HSE06 gives Rh2Ti (No. 10) a calculated VBM–CBM gap of 0.00 eV.
r2SCAN+D3(BJ)-ATM gives V2RhSi2 (P4/mbm) a calculated VBM–CBM gap of 0.00 eV.
rev-vdW-DF2 predicts that AgLaO (No. 129) has a calculated VBM–CBM gap of 0.00 eV.
DD-r2SCANH predicts that Li2ThSnSe4 (P2/m) (-3% biaxial strain in the (001) plane, other dimensions held) has a calculated VBM–CBM gap of 1.20 eV.
r2SCAN+rVV10 predicts that GeS (P3m1) (+1% biaxial strain in the (0001) plane) has a calculated VBM–CBM gap of 0.61 eV. When unstrained GeS (Pnma) is measured, the band gap is 1.6 eV.
HSEsol predicts that NiRu (No. 129) has a calculated VBM–CBM gap of 0.00 eV.
WC gives gamma′-tetranickel nitride (biaxially strained by +2.4% in the (001) plane, cell otherwise fixed) a calculated VBM–CBM gap of 0.00 eV.
HSE06 gives NbCrN (P4/nmm) (+1% uniaxial strain along [001]) a calculated VBM–CBM gap of 0.00 eV.
GW (G₀W₀@r2SCAN) gives CaKI2Br (No. 1) a calculated VBM–CBM gap of 6.49 eV.
r2SCAN gives SiSSe (No. 9) (in the unit cell of GeSSe) a calculated VBM–CBM gap of 3.15 eV.
MS1 gives ScAlTa2O8 (Imm2) a calculated VBM–CBM gap of 3.13 eV.
DD-r2SCANH predicts that Cd2MgBeTe4 (No. 111) (biaxially strained by -1.6% in the (001) plane) has a calculated VBM–CBM gap of 2.74 eV.
PBE0 gives CaClI (No. 12) (under 1 GPa pressure) a calculated VBM–CBM gap of 6.19 eV.
r2SCAN+D3(BJ) predicts that Cs3P (P6/mmm) has a calculated VBM–CBM gap of 0.00 eV.
HISS gives Ba2Y2LiAg3 (I4mm) (-1% uniaxial strain along [001]) a calculated VBM–CBM gap of 0.00 eV.
DSH gives BaAg2Se2 (I4/mmm) a calculated VBM–CBM gap of 1.64 eV.